Q: What does DFT (PBEsol) give for migration of the Cl interstitial in cubic yttrium oxide in Ia3̄ (path: the lowest for long-range travel, charge +1) (remark: a rival form or path lies close; not checked against measurements)?
A: The migration volume (positive if pressure raises the barrier) is -1.8 Å³, the slope of the migration barrier with tensile biaxial strain in the (001) plane (minimum over orientations) is -11 meV/%, the slope of the migration barrier with tensile biaxial strain in the (001) plane (maximum over orientations) is 47 meV/%, the slope of the migration barrier with tensile strain under uniaxial stress along [110] (minimum over orientations) is -29 meV/% and the slope of the migration barrier with tensile strain under uniaxial stress along [110] (maximum over orientations) is 53 meV/%.

Q: What does hybrid DFT (HSE06) give for Si-vacancy-assisted migration of Si-site Ge in 3C-silicon carbide (path: the lowest for long-range travel, charge -1) (remark: a change of spin could lower the barrier; a rival form or path lies close; not checked against measurements)?
A: The migration volume (positive if pressure raises the barrier) is 0.3 Å³, the slope of the migration barrier with tensile biaxial strain in the (001) plane (minimum over orientations) is -98 meV/%, the slope of the migration barrier with tensile biaxial strain in the (001) plane (maximum over orientations) is 138 meV/%, the slope of the migration barrier with tensile strain under uniaxial stress along [110] (minimum over orientations) is -52 meV/% and the slope of the migration barrier with tensile strain under uniaxial stress along [110] (maximum over orientations) is 125 meV/%.

Q: What does DFT (PBEsol) give for In-vacancy-assisted migration of In-site Sc in bixbyite indium oxide in Ia3̄ (path: the lowest for long-range travel, charge -3) (remark: a rival form or path lies close; not checked against measurements)?
A: The migration volume (positive if pressure raises the barrier) is 1.7 Å³, the slope of the migration barrier with tensile biaxial strain in the (001) plane (minimum over orientations) is -105 meV/%, the slope of the migration barrier with tensile biaxial strain in the (001) plane (maximum over orientations) is 109 meV/%, the slope of the migration barrier with tensile strain under uniaxial stress along [110] (minimum over orientations) is -39 meV/% and the slope of the migration barrier with tensile strain under uniaxial stress along [110] (maximum over orientations) is 60 meV/%.

Task: estimate the DFT (r2SCAN) result for Mo migration by the vacancy mechanism in θ-TaN in P-6m2 (path: the lowest for long-range travel within one plane, on Ta's site, paired with a vacancy of Ta) (remark: a rival form or path lies close; not checked against measurements).
Answer: migration volume (positive if pressure raises the barrier) 5.0 Å³, slope of the migration barrier with tensile biaxial strain in the (001) plane -184 meV/%, slope of the migration barrier with tensile strain under uniaxial stress along [100] (minimum over orientations) -108 meV/% and slope of the migration barrier with tensile strain under uniaxial stress along [100] (maximum over orientations) 20 meV/%

Q: What does DFT (PBEsol) give for migration of the Cr interstitial in wurtzite beryllium oxide in P6₃mc (path: the lowest for long-range travel within one plane, charge +3) (remark: a rival form or path lies close; not checked against measurements)?
A: The migration volume (positive if pressure raises the barrier) is -0.5 Å³.

Q: What does DFT (PBEsol) give for O-vacancy-assisted migration of O-site S in magnesium oxide (path: the lowest for long-range travel, charge 0) (remark: a rival form or path lies close; not checked against measurements)?
A: The migration volume (positive if pressure raises the barrier) is 8.8 Å³, the slope of the migration barrier with tensile biaxial strain in the (001) plane (minimum over orientations) is -205 meV/%, the slope of the migration barrier with tensile biaxial strain in the (001) plane (maximum over orientations) is -77 meV/%, the slope of the migration barrier with tensile strain under uniaxial stress along [110] (minimum over orientations) is -210 meV/% and the slope of the migration barrier with tensile strain under uniaxial stress along [110] (maximum over orientations) is 17 meV/%.

Q: What does DFT (PBEsol) give for migration of the Ga interstitial in θ-alumina (path: the lowest for long-range travel along one line, charge +3) (remark: a rival form or path lies close; not checked against measurements)?
A: The migration volume (positive if pressure raises the barrier) is -0.4 Å³, the slope of the migration barrier with tensile biaxial strain in the (001) plane is -51 meV/% and the slope of the migration barrier with tensile strain under uniaxial stress along [100] is 7 meV/%.

Q: What does RPBE give for Co-vacancy-assisted migration of Co-site Ga in hcp cobalt (path: the lowest for long-range travel) (remark: a rival form or path lies close; this method missed its lab check)?
A: The migration volume (positive if pressure raises the barrier) is 1.8 Å³, the slope of the migration barrier with tensile biaxial strain in the (001) plane is -57 meV/%, the slope of the migration barrier with tensile strain under uniaxial stress along [100] (minimum over orientations) is -44 meV/% and the slope of the migration barrier with tensile strain under uniaxial stress along [100] (maximum over orientations) is 33 meV/%.